Simulation summary

HSE06-D3(BJ)//r2SCAN+rVV10 run on amorphous-state HfF4, reaction Hf(OCH3)4* → Hf vacancy + Hf(OCH3)4(g) at a top Hf atom (originally bonded to 6 F), surface unit cell of 1.39 nm² (remark: not checked against measurements; a state may be metastable; one site of one small amorphous model) finished: desorption energy of the etch product = 3.64 eV
r2SCAN run on a-GaZnO (Ga:Zn = 5:1), O atom (bonded to 3 Ga; 3.29 Å from the defect) at an O vacancy with one H 3.9 Å away (charge -1; as H on metal; the missing O was bonded to 2 Ga and 2 Zn; the metals nearest to the vacant site are Ga at 1.4 Å, Ga at 1.7 Å, Ga at 2.1 Å, Ga at 3.0 Å and Ga at 3.6 Å) (remark: such values missed their lab check; a learned potential made the glass; metals trap two of the electrons) finished: quadrupole coupling C_Q of ¹⁷O = 5.35 MHz, field-gradient asymmetry η = 0.36
ωB97M-V/SMD//B3LYP-D4 run on aqueous cleavage of the Ge-Ge bond of GeH3-GeH3 (a cluster model of germanium) by acid hydrolysis with H3O⁺, with 3 extra water molecules treated explicitly, 1 mol L⁻¹ etchant, direct pathway involving no adduct (remark: this method missed its lab check; ωB97M-V's barriers for Ge and SiGe are far above those from measured etch rates) finished: gas-phase electronic part of the Gibbs energy barrier at 25 °C = 160.8 kJ/mol, continuum solvation part of the Gibbs energy barrier at 25 °C = -13.6 kJ/mol, zero-point part of the Gibbs energy barrier at 25 °C = -3.4 kJ/mol, thermal enthalpy part of the Gibbs energy barrier at 25 °C = -1.2 kJ/mol, entropic (-TΔS) part of the Gibbs energy barrier at 25 °C = 50.0 kJ/mol
r2SCAN+rVV10//rev-vdW-DF2 run on the reaction IrCl(CO)3* → Ir(CO)3* + Cl* on Al/Ir-terminated IrAl(110) precovered with 3.9 C2H5 per nm², 1.02 nm² cell (remark: the same calculation in rev-vdW-DF2 missed its lab check on clean surfaces' barriers; the saddle has no imaginary mode on a rigid slab) finished: activation barrier from the adsorbed reactant = 0.35 eV
harmonic transition-state theory on r2SCAN+rVV10//rev-vdW-DF2 run on CHCHCCHCHC* → CHCHCCH* + CHC* on Rh(100) (remark: the same calculation in rev-vdW-DF2 missed its lab check on barriers) finished: log10 of the forward rate constant in s⁻¹ (200 °C) = 3.1, log10 of the forward rate constant in s⁻¹ (300 °C) = 4.9, log10 of the forward rate constant in s⁻¹ (400 °C) = 6.1, log10 of the backward rate constant in s⁻¹ (300 °C, per site at unit coverages) = 1.4
ωB97M-V/C-PCM//B3LYP-D4 run on the aqueous cleavage of the Sn-O bond of Sn(CH3)(OH)2-OSn(OH)2CH3 (a cluster model of a tin-oxo resist) by H2PO4⁻, 3 further explicit waters, etchant at 1 mol/L, a path on which the metal first binds the new group (remark: this method missed its lab check; no saddle was found, so a constrained structure stands in for it; includes the metal's uptake of water; the metal may hold too few waters; forms with a further bridge, which can be much lower, were left out) finished: Gibbs energy of the third transition state relative to the separated reactants (Sn-O forms and Sn-O breaks, 25 °C) = -34.0 kJ/mol
r2SCAN run on an extra Re atom in amorphous Mo2C, relaxed from the largest voids, mean over sites (remark: a learned potential made the glass) finished: Bader charge of Re (at the easiest hop's saddle) = -0.16 e, Bader volume of Re (at the easiest hop's saddle) = 17.1 Å³, magnetic moment of Re (at the easiest hop's saddle) = 0 μB, distance from Re to its nearest atom (at the easiest hop's saddle) = 2.08 Å
HSE06 run on N substituting for O together with added F near the amorphous SiO2/amorphous InGaZnO4 interface (structural model 2), 3.5 Å into the a-InGaZnO4 from interface 1 (remark: one site in one model; its depth differs with its charge; not checked against measurements) finished: binding energy (positive if bound) relative to interstitial F 7.0 Å into the amorphous InGaZnO4 (Fermi level at the CBM of amorphous InGaZnO4) = 0.23 eV
binary-encounter-Bethe (BEB) theory on G0W0 levels//ωB97X-D3(BJ) run on gaseous Ni(O2CH)2, name: bis(formato)nickel (remark: not checked against measurements; a ground state's spin is unsure) finished: total electron-impact ionization cross section at 12 eV = 0.0657 Å², total electron-impact ionization cross section at 15 eV = 0.958 Å², total electron-impact ionization cross section at 20 eV = 3.08 Å², total electron-impact ionization cross section at 30 eV = 6.87 Å², total electron-impact ionization cross section at 50 eV = 10.8 Å², total electron-impact ionization cross section at 70 eV = 12.4 Å²
r2SCAN on r2SCAN+rVV10 geometries run on half-monolayer (2×1) phase of O in triply coordinated sites on Mo(110), Si atom (bonded to 3 H and N) of intact adsorbed SiH3(NMe2), θ = 0.89 nm⁻² (remark: at best metastable, as a reacted form is lower) finished: Bader charge of Si (ground state) = 2.68 e, Bader charge of Si (with the core hole, counting its charge) = 1.82 e, adsorbate's gain of Bader electrons with the core hole (which overstates the charge transfer) = 0.57
ωB97M-V/SMD//B3LYP-D4 run on third transition state (TS3) in the mechanism by which H3PO4 breaks the Si–O bond of SiF3-OSi(OH)3 (a cluster representing SiO2) in water, 6 further explicit waters, etchant at 1 mol/L, associative path; at this point: H transfer finished: Si-O Wiberg bond order (bond to the leaving group) = 0.49, intrinsic atomic orbital charge on the central Si = 1.94 e, intrinsic atomic orbital charge on the leaving O = -0.93 e
r2SCAN+rVV10 run on mono-H-terminated Ge(111), one H per top-layer Ge, etch step (*Ge)2GeI2 + I(g) → (*Ge)GeI3 + *Ge• (I• breaking the Ge-Ge back bond; once the site has reacted with 1 HI), surface unit cell of 1.25 nm² (remark: not checked against measurements; its electronic state is in doubt; without the halogen atom's spin-orbit coupling) finished: reaction energy (from the separated reactants to the product) = -0.62 eV
r2SCAN+rVV10 run on Si(100)-(2×1) with the dangling bond of each dimer atom saturated by H, band of the bend of SiH bonded to three Si (8 modes per cell) at the reacting site after the step Si-H* + MoOCl4 → Si-MoOCl3* + HCl, 1.2 nm² supercell (remark: the product may have lower forms) finished: harmonic wavenumber (intensity-weighted mean) = 623 cm-1, harmonic wavenumber with D in place of H = 458 cm-1
r2SCAN on HSE06 geometries run on rutile titania (space group P42/mnm), tungsten dopant on a titanium site, charge 0, spin 1, about Cs symmetry, nucleus: O with 3 Ti at 1.88 to 2.03 Å, 2.03 Å from the atom with the most spin (remark: in a test radical the isotropic part was over 25% off the all-electron value) finished: isotropic ¹⁷O hyperfine coupling a = 1.99 MHz, axial ¹⁷O hyperfine coupling b (A∥ = a + 2b) = -1.09 MHz
transition-state theory on r2SCAN+rVV10 run on amorphous GeS2, one triplet O2 molecule, at one cell's bottleneck, centred 2.62 Å from the nearest atom of the undisturbed glass, closest contact O to S 2.84 Å (remark: not checked against measurements; a learned potential made the glass; the search can miss sites where the gas takes an electron or reacts; the top is approximate, as no saddle converged; uncertain by an order of magnitude or more; a real film may be far more permeable) finished: log10 of the permeability in mol/(m s Pa) (that cell's, dilute gas, 25 °C) = -19.6, log10 of the permeability in mol/(m s Pa) (that cell's, dilute gas, 200 °C) = -17.8, log10 of the permeability in mol/(m s Pa) (that cell's, dilute gas, 400 °C) = -16.8
HSE06 run on arsenic occupying an indium lattice site near the interface of HfO2 on In-terminated InAs(001), 0.9 Å in from the HfO2-covered, cation-terminated bottom (001) surface of InAs, interface 2, site coordinated to 2 As and 2 O (remark: one site in one model; this method missed its lab check) finished: isotropic As-75 hyperfine coupling of the atom with the most spin (charge state +1) = 560.6 MHz
DD-RSH-CAM run on Y3Al5O12 garnet, potassium dopant on an aluminum site, lattice site of multiplicity 16 and Wyckoff letter a, bonded to 6 O, bond lengths averaging 1.92 Å (remark: this charge state isn't settled) finished: distance from the K atom to its nearest neighbour, O (charge +4) = 2.34 Å, displacement of the K atom from the lattice site (charge +4) = 1.00 Å
r2SCAN ΔSCF on r2SCAN+rVV10 geometries run on bare β-Si3N4(0001), Al atom (bonded to 3 C, and to N of the surface) of intact adsorbed AlEt3, coverage 0.67 per nm² (remark: its lab check passed, but had no case like this; the surface is metastable, as it has a lower form; its calibration, in a metal, may not carry over; at best metastable, as a reacted form is lower) finished: core-level Al 2p3/2 binding energy (from the vacuum level of the adsorbate-free surface, calibrated to one measured line) = 79.40 eV
r2SCAN run on AlAs (aluminum arsenide) (space group F-43m), Al PKA, one simulation of a primary knock-on atom with 4 bonds to arsenic, 0 K cell of 144 atoms, launched with 24.8 eV roughly 3° off [100] and 53° from head-on toward a bonded neighbor, launch line passing 1.8 Å from the arsenic atom 4.3 Å ahead (remark: not checked against measurements) finished: potential energy over the perfect crystal's (at the trajectory's highest frame) = 17.44 eV
r2SCAN on r2SCAN+rVV10 geometries run on hydrogenated amorphous silicon carbide (SiC:H) with 42% H (modelled as Si40C44H60), reaction Si-Si + CH3OH → Si-OCH3 + H-Si of one molecule with one Si-Si bond, at the bond with the lowest transition state found (remark: barely checked against measurements; the glass is a bond-switching model; probably about 0.2 eV too low, to judge by coupled cluster on molecules) finished: activation barrier (from the molecule's lowest state beside the bond) = 1.69 eV
HSE06 ΔSCF on r2SCAN geometries run on amorphous mixed oxide of indium, gallium and zinc in the atomic proportions 3:1:2, Zn atom (neighbours O at 1.95, 1.95 and 2.03 Å; H at 1.66 Å; nearest metal Ga at 2.90 Å; 1.66 Å from the defect) at an O vacancy holding two H (charge 0; as two H on metals; the missing O was bonded to 1 In and 2 Zn; nearest metals Zn at 2.0 Å, In at 2.0 Å, Zn at 2.3 Å, In at 3.2 Å and Ga at 3.5 Å) (remark: not checked against measurements; a learned potential made the glass) finished: core-level Zn 2p binding-energy shift (relative to its element's mean in the defect-free film) = 0.49 eV
PBEsol on rescaled r2SCAN geometries run on Al3Pd2 (space group P-3m1), isolated [0001] nanowire with a diameter of 0.82 nm, made, 17-atom Al10Pd7 repeat unit (remark: this method missed its lab check on elements' work functions) finished: work function = 4.45 eV
r2SCAN+rVV10 run on HBr over fluorinated rutile GeO2(110) bearing F at 5.6 nm⁻² in terminal and 5.6 nm⁻² in bridging sites, molecular adsorption, coverage 0.93 nm⁻² finished: shortest nonbonded distance from adsorbate H to surface F = 2.35 Å, largest change in Br-H bond length on adsorption = 0.005 Å
r2SCAN+rVV10//rev-vdW-DF2 run on *SiCl2F2 → *SiClF2 + *Cl on the Si/Ti-terminated Ti5Si3(0001) facet (remark: not checked against measurements; run without spin, with rev-vdW-DF2's change with spin added; the program warned about an electronic state) finished: reaction energy (each species adsorbed separately) = -1.90 eV
HSE06 run on interstitial O defect in the near-interface region of a SiO2/4H-SiC(11-20) stack, 4H-SiC side of interface 2, 7.4 Å deep, C_1Si_1 in the 0 state, Si_4 in the -2 state (remark: one site in one model; a metastable level; this method missed its lab check) finished: transition level above valence band of 4H-SiC (-1/-2) = 1.70 eV, transition level below conduction band of 4H-SiC (-1/-2) = 1.44 eV, transition level above valence band of amorphous SiO2 (-1/-2) = 3.84 eV, transition level below conduction band of amorphous SiO2 (-1/-2) = 3.64 eV
PBEsol ΔSCF on r2SCAN+rVV10 geometries run on α-quartz SiO2(0001) with 9.7 geminal silanols per nm², S atom (bonded to O and Si of the surface) of reacted atomic S (turned into HOS (with OH from the slab, on Si)), coverage 0.70 per nm² (remark: its lab check passed, but had no case like this; other products may be lower) finished: core-level S 2p3/2 binding energy (from the vacuum level of the adsorbate-free surface, calibrated to one measured line) = 169.51 eV
HSE06 + transition-state theory with a kT/h prefactor run on HfO2/Ge(001) interface with a nearby oxygen vacancy, 0.4 Å into the amorphous HfO2 from interface 1, the upper (001) face of Ge against HfO2, total charge +2, reaction: H in the O vacancy + H on a nearby anion → the vacancy + H2 (remark: one path at one site in one model; the vacancy has moved by the end; not checked against measurements) finished: log10 of the zero-point-corrected reverse rate per second (at 125 °C) = 4.2, log10 of the zero-point-corrected reverse rate per second (at 400 °C) = 8.0
BEEF-vdW on rev-vdW-DF2 geometries run on bare β-Ga2O3(010), ordered monolayer of C6H6O (R-OH → RO* + H*, R = phenyl, H* on a surface anion), 4.37 molecules per nm², 3 per cell (remark: this kind of calculation missed its lab check; such changes were mostly too negative) finished: change in work function on coating (the step in the vacuum level, with no band bending) = -0.83 eV
r2SCAN+rVV10 on rev-vdW-DF2 geometries run on bare (001)-oriented monoclinic WO3 surface, ordered monolayer of the phosphonic acid C11H23O3P (R-PO(OH)2 → RPO3H* + H*, R = undec-10-enyl, H* on a surface anion), packing density 3.69 molecules/nm², 2 per supercell (remark: not checked against measurements; protons moved, so the layer isn't quite the equation's product) finished: reaction energy per molecule (from the uncoated surface and the gas, negative if favourable) = -2.82 eV
r2SCAN on r2SCAN+rVV10 geometries run on bare Pt(111), Cl atom (bonded to Hf) of intact adsorbed HfCl4, coverage 0.94 per nm² finished: Bader charge of Cl (ground state) = -0.59 e
r2SCAN ΔSCF on r2SCAN+rVV10 geometries run on clean Ru(0001) surface, N atom (bonded to C and Mo, and to 2 Ru of the surface) of intact adsorbed Mo(NtBu)2(NMe2)2, θ = 0.63 nm⁻² (remark: not checked against measurements; partly dissociated, with a bond stretched by over 18%) finished: core-level N 1s binding-energy shift (relative to N bonded to C and Mo in gaseous Mo(NtBu)2(NMe2)2, after adding the adsorbate-free surface's work function) = 0.02 eV, initial-state part of the N 1s shift (relative to N bonded to C and Mo in gaseous Mo(NtBu)2(NMe2)2, after adding the adsorbate-free surface's work function) = 2.33 eV, final-state (screening) part of the N 1s shift (relative to N bonded to C and Mo in gaseous Mo(NtBu)2(NMe2)2, after adding the adsorbate-free surface's work function) = -2.31 eV
r2SCAN on HSE06 geometries run on 4H-silicon carbide, carbon vacancy defect next to a sulfur dopant on a carbon site, 4H polytype, charge +1, spin 1/2, on the hexagonal site of C and the quasi-cubic site of C, about Cs symmetry, nucleus: Si with 3 C at 1.88 to 1.91 Å, with the most spin, mean of 2 alike (remark: the isotropic part lacks core polarization) finished: isotropic ²⁹Si hyperfine coupling a = -239 MHz, axial ²⁹Si hyperfine coupling b (A∥ = a + 2b) = -28.8 MHz